formula & symmetry & system & functional & result \\
\hline
Nb4N5 & I4/m & - & DFT (r2SCAN) & density 7.24 g/cm^3; decomposition energy (negative if stable) 26 meV atom⁻¹; crystal binding energy relative to isolated atoms 6.75 eV atom⁻¹; DOS(EF) 0.20 per eV per atom \\
Fe3Co & P4/mmm & - & DFT (r2SCAN) & ΔHf -0.1 eV atom⁻¹ \\
ordered Ta0.5Nb0.5Tc & Fm-3m & - & DFT (r2SCAN) & bulk elastic modulus 262 GPa \\
(100)-oriented CdSe surface & Fm-3m & - & DFT (r2SCAN) & surface energy γ 0.3 J m⁻² \\
Tl3S2 & Pm & - & r2SCAN+rVV10 & density 7.76 g/cm^3; decomposition energy (negative if stable) 19 meV atom⁻¹; crystal binding energy relative to isolated atoms 3.01 eV atom⁻¹ \\
TaMo7 & Immm & - & DFT (r2SCAN) & shear modulus G 121 GPa; E-modulus 314 GPa \\
(111)-oriented CdSbP surface & C2 & - & r2SCAN+rVV10 & surface energy γ 0.6 J m⁻² \\
Li2Pd6B & P4/mmm & - & the RPA on formation and cohesion (on r2SCAN's orbitals) & RPA cohesive energy 3.62 eV atom⁻¹; energy of formation from the elements within the RPA -0.29 eV atom⁻¹ \\
α-B2O3 & - & - & G0W0 from HSE06 & minimum direct energy gap Eg from HSE06-based G₀W₀ 11.05 eV; Eg^dir − Eg (HSE06+G0W0) 0.27 eV \\
Rh2CrSn & I4/mmm & - & OFR2 & ΔHf -0.3 eV atom⁻¹ \\
(112)-oriented ordered Mg0.5Zn0.5S surface & P-4m2 & - & r2SCAN+rVV10 & E_vac − E_VBM 6.5 eV \\
orthorhombic SiS2 & Ibam & (110) surface & DFT (r2SCAN) & E_vac − E_VBM 6.5 eV \\
Sr2LuNbO6 & P21/c & - & DFT (r2SCAN) & magnetization M 0.0 μB per atom \\
Fe3Al2Si4 & Cmcm & element: Fe & r2SCAN, calibrated & isomeric shift of the ⁵⁷Fe Mössbauer line 0.09 mm/s \\
Ti2O(PO4)2·2H2O & P-1 & - & r2SCAN+rVV10 & density 2.76 g/cm^3; decomposition energy (negative if stable) 5 meV atom⁻¹; crystal binding energy relative to isolated atoms 5.36 eV atom⁻¹ \\
(001)-oriented LaCu2GaGe surface & P4/nmm & - & DFT (r2SCAN) & surface energy γ 1.4 J m⁻² \\